Simulation summary

formula; symmetry; case; theory; result
Cr1 Te8 Ti3; R-3m; neutral Te monovacancy (next to 1 Cr and 2 Ti), 24 atoms/cell; rVV10; "N(E) within ~0.4 eV of EF 0.530 states/eV per atom; spin polarization near the Fermi level 19.62 %; total magnetic moment per cell 6.577 μB; maximum local spin moment 3.166 μB"
Au1 Cu2 Ni1 Zn4; R-3m; neutral Au monovacancy, 32 atoms/cell; DFT-LDA; N(E) within ~0.4 eV of EF 0.311 states/eV per atom